{"formula": "Ti3SeTe5", "sg": "P3m1", "case": "shear strain of +1.5% between the [1-100] and [11-20] directions", "xc": "r²SCAN+D3(BJ)", "mean NN distance [Å]": 2.707, "shortest Se nearest-neighbour distance [Å]": 2.545, "longest Se bond length in the first coordination shell [Å]": 2.557}
{"formula": "lithium cadmium indium selenide LiCd2InSe4", "sg": "I-42m", "case": "-3% (001) biaxial strain", "xc": "PBE0", "computed energy gap [eV]": 2.63}
{"formula": "L12 CoPt3", "case": "-1% (110) biaxial strain", "xc": "PET-OMat-S (machine-learned potential)", "total energy per atom referenced to zero strain [meV atom⁻¹]": 3.170, "⟨σ∥⟩ (tension positive) [GPa]": -3.479}
{"formula": "nickel oxide NiO2", "sg": "I4_1/amd", "xc": "rVV10", "computed energy gap [eV]": 0.00}